Calculated properties

compound & system & method & remark & specific surface energy [J/m2] \\
\hline
cubic dizirconium carbide(001) surface & d_slab = 4.7 Å & LDA & doubtful: it includes the strain energy of another functional's geometry & 2.07 \\